- GeSi3 in P3m1: PBEsol min. optical phonon freq. at Γ (imag. as negative) 79.49 cm-1
- ordered Ta0.25Nb0.75N in Pmm2: MACE-MPA-0 (machine-learned potential) min. optical phonon freq. at Γ (imag. as negative) 90.21 cm-1
- WC-type NbN, +2.25% biaxial strain parallel to (0001): PBEsol min. optical phonon freq. at Γ (imag. as negative) 495.0 cm-1
- ζ-Fe2N-type W2C, under uniaxial strain of +1.6% in the [001] direction, other dimensions fixed: PET-OMat-S (machine-learned potential) min. optical phonon freq. at Γ (imag. as negative) 95.29 cm-1
- BiLiO3 in R-3, constrained to the LiNbO3 lattice: PBE min. optical phonon freq. at Γ (imag. as negative) 92.22 cm-1
- Mg2ZrSnO6 in Fm-3m: PBEsol min. optical phonon freq. at Γ (imag. as negative) -304.8 cm-1, birefringence (ne − no) 0.000
- TiZr3Hf2N6 in P3m1: PET-OMAD-S (machine-learned potential) min. optical phonon freq. at Γ (imag. as negative) 78.11 cm-1
- WMo3 in P2/m: EAM (force field) min. optical phonon freq. at Γ (imag. as negative) 144.5 cm-1